DFT results

Si(111) with one H bonded to every outermost Si atom, etch step (*Si)3SiF + HF(g) → (*Si)2SiF2 + *SiH (HF breaking the Si-Si back bond), 1.15 nm² surface cell / transition-state theory on r2SCAN+rVV10 (remark: this method missed its lab check on barriers) / log10 of the rate of passing over the activation barrier in s⁻¹ per available site, gas reactant at 1 Torr, 25 °C -20.3 / log10 of the rate of passing over the activation barrier in s⁻¹ per available site, gas reactant at 1 Torr, 250 °C -10.3 / log10 of the rate of passing over the activation barrier in s⁻¹ per available site, gas reactant at 1 Torr, 600 °C -4.9 / base-10 logarithm of the forward rate constant in s⁻¹ at 25 °C, with the adsorbed state as the initial state -15.4 / base-10 logarithm of the forward rate constant in s⁻¹ at 250 °C, with the adsorbed state as the initial state -3.7
a-SiO<sub>2</sub> with Si-CH<sub>3</sub> species at an areal density of 4.1 nm⁻², etch step (*O)3Si(CH3) + H2O(g) → (*O)2Si(CH3)(OH) + *OH (H2O breaking the Si-O back bond), four-coordinate Si site, Si-O = 1.61/1.64/1.66 Å and Si-C = 1.84 Å in the initial state, 1.66 Å bond dissociates, 1.45 nm² periodic cell / transition-state theory on rev-vdW-DF2//r2SCAN+rVV10 (remark: r2SCAN+rVV10 missed its lab check on barriers; may include the release of crowding strain; one patch of a glass that a learned potential made; one site of one small amorphous model) / log₁₀[r(1 Torr, 25 °C)/s⁻¹] for reaction from the gas phase (r per free site) -15.3 / log₁₀[r(1 Torr, 250 °C)/s⁻¹] for reaction from the gas phase (r per free site) -7.7 / log₁₀[r(1 Torr, 600 °C)/s⁻¹] for reaction from the gas phase (r per free site) -3.5 / log10 of the forward rate constant (s⁻¹) at 25 °C, starting from the adsorbed reactant -11.9 / log10 of the forward rate constant (s⁻¹) at 250 °C, starting from the adsorbed reactant -1.8 / log10 of the forward rate constant (s⁻¹) at 600 °C, starting from the adsorbed reactant 3.5